First-principles data

formula & case & functional & remark & result \\
\hline
Ia-3 In$_2$O$_3$ with 9.5×10²⁰ Te atoms/cm³ occupying 3.12% of the In positions & ordered array of neutral impurities, 6 nearest-neighbor O, pure host's r2SCAN lattice, local symmetry 3, spin-orbit coupling neglected & TASK on r2SCAN geometries & the same calculation in HSE06 missed its lab check; another form is close in energy, and other methods may prefer it & E$_F$ − E$_V$ 3.847 eV; increase in the optical absorption threshold energy 1.193 eV; electron effective mass from the plasma frequency 0.433 m_0; bare plasma energy 1.74 eV \\
InGaZnO4 (R3m) with Zr on 4% of the In sites (4.9×10²⁰ cm⁻³) & crystal with Ga and Zn in separate layers, periodic array of neutral dopants, at the undoped r2SCAN lattice, no spin-orbit coupling & TASK on r2SCAN geometries & the same calculation in HSE06 missed its lab check & E$_F$ − E$_V$ 3.388 eV; increase in the optical absorption threshold energy 0.726 eV; electron effective mass from the plasma frequency 0.371 m_0; bare plasma energy 1.35 eV \\
CdTe (F-43m) with Br replacing 6.25% of the Te atoms (9.0×10²⁰ cm⁻³) & periodic doping, neutral charge state, lattice vectors held at pristine r2SCAN+rVV10 values, SOC off & HSE06 on r2SCAN geometries & this method missed its lab check; the Fermi level is uncertain; the sampled k-points may miss some valleys & E$_F$ − E$_V$ 2.611 eV; increase in the optical absorption threshold energy 1.206 eV \\
ZnSe (F-43m) with Br on 6.25% of the Se sites (1.4×10²¹ cm⁻³) & periodic array of neutral dopants, at the undoped r2SCAN lattice, no spin-orbit coupling & r²SCAN & the same calculation in HSE06 missed its lab check; the sampled k-points may miss some valleys & E$_F$ − E$_V$ 3.194 eV; increase in the optical absorption threshold energy 1.470 eV; electron effective mass from the plasma frequency 0.415 m_0; bare plasma energy 2.14 eV \\
Sb-doped anatase TiO$_2$ (I41/amd) with 1.56% of the Ti sites substituted (4.6×10²⁰ cm⁻³) & periodically doped with neutral impurities, r2SCAN cell parameters from before doping, excluding SOC & TASK on r2SCAN geometries & the same calculation in HSE06 missed its lab check & E$_F$ − E$_V$ 3.251 eV; electron effective mass from the plasma frequency 0.829 m_0; bare plasma energy 0.872 eV \\
Zn$_2$SnO$_4$ (P$_{4122}$) with a 3.12% Ge fraction on the Zn sublattice (7.7×10²⁰ cm⁻³) & ordered array of neutral impurities, 6 nearest-neighbor O, pure host's r2SCAN lattice, local symmetry 2, spin-orbit coupling neglected & r²SCAN & the same calculation in HSE06 missed its lab check; another form is close in energy, and other methods may prefer it; the Fermi level is uncertain & E$_F$ − E$_V$ 3.254 eV; increase in the optical absorption threshold energy 1.242 eV \\
α-Ga2O3 (R-3c) with Si on 6.25% of the Ga sites (2.6×10²¹ cm⁻³) & periodic array of neutral dopants, at the undoped r2SCAN lattice, no spin-orbit coupling & HSE06 on r2SCAN geometries & this method missed its lab check & E$_F$ − E$_V$ 6.165 eV; electron effective mass from the plasma frequency 0.504 m_0; bare plasma energy 2.66 eV \\
In$_2$O$_3$ (space group Ia-3) with 4.17% of the O atoms replaced by Br (1.9×10²¹ cm⁻³) & periodically doped with neutral impurities, r2SCAN cell parameters from before doping, excluding SOC & r²SCAN & the same calculation in HSE06 missed its lab check & E$_F$ − E$_V$ 3.357 eV; increase in the optical absorption threshold energy 1.735 eV; electron effective mass from the plasma frequency 0.468 m_0; bare plasma energy 2.37 eV \\
MgZnO$_2$ (space group 26, Pmc2₁) with an Mo concentration of 6.6×10²⁰ cm⁻³ on Zn sites (3.12% of them) & ordered alloy, periodic array of neutral dopants, at the undoped r2SCAN lattice, site symmetry 1, no spin-orbit coupling & LAK on r2SCAN geometries & the same calculation in HSE06 missed its lab check; another form is close in energy, and other methods may prefer it & E$_F$ − E$_V$ 3.574 eV; increase in the optical absorption threshold energy 0.724 eV; electron effective mass from the plasma frequency 0.465 m_0; bare plasma energy 1.40 eV \\
rutile GeO2 (P42/mnm) with Cl on 2.08% of the O sites (1.5×10²¹ cm⁻³) & periodic array of neutral dopants, at the undoped r2SCAN lattice, no spin-orbit coupling & LAK on r2SCAN geometries & the same calculation in HSE06 missed its lab check & E$_F$ − E$_V$ 4.098 eV; increase in the optical absorption threshold energy 1.467 eV; electron effective mass from the plasma frequency 0.494 m_0; bare plasma energy 2.04 eV \\
AlAs (F-43m) with Si replacing 3.12% of the Al atoms (6.8×10²⁰ cm⁻³) & periodically doped with neutral impurities, r2SCAN cell parameters from before doping, excluding SOC & LAK on r2SCAN geometries & the same calculation in HSE06 missed its lab check & E$_F$ − E$_V$ 2.393 eV; electron effective mass from the plasma frequency 0.488 m_0; bare plasma energy 1.39 eV \\
wz-CdSe (P6_3mc) with 1.39% I substitution on the Se sublattice, 2.4×10²⁰ cm⁻³ & periodic doping, neutral charge state, lattice vectors held at pristine r2SCAN+rVV10 values, SOC off & TASK on r2SCAN geometries & the same calculation in HSE06 missed its lab check & E$_F$ − E$_V$ 2.753 eV; increase in the optical absorption threshold energy 0.763 eV; electron effective mass from the plasma frequency 0.276 m_0; bare plasma energy 1.11 eV \\